Calculated properties

| formula | symmetry | method | result |
|---|---|---|---|
| CdSc₂O₄ | R3m | MACE-MPA-0 (machine-learned potential) | C44 13.52 GPa; Poisson's ratio (Hill) 0.376; longitudinal wave velocity of the polycrystalline aggregate 5.511 km/s; vt (polycrystal) 2.456 km/s; Debye temperature derived from elastic moduli 343.4 K |
| VRuSi | F4̄3m | GGA-PBEsol | C44 46.78 GPa; Poisson's ratio (Hill) 0.409; longitudinal wave velocity of the polycrystalline aggregate 6.162 km/s; vt (polycrystal) 2.418 km/s; Debye temperature derived from elastic moduli 330.1 K |
| La₂SSe₂ | P6̄m2 | MACE-MPA-0 (machine-learned potential) | C44 7.27 GPa; Poisson's ratio (Hill) 0.376; longitudinal wave velocity of the polycrystalline aggregate 3.873 km/s; vt (polycrystal) 1.724 km/s; Debye temperature derived from elastic moduli 177.3 K |
| CoAg | P6̄m2 | PET-OMat-S (machine-learned potential) | C44 32.19 GPa |